{"formula": "lithium indium sulfide (LiInS₂)", "sg": "P3m1", "xc": "r2SCAN meta-GGA", "formation energy per atom [eV atom⁻¹]": -1.09}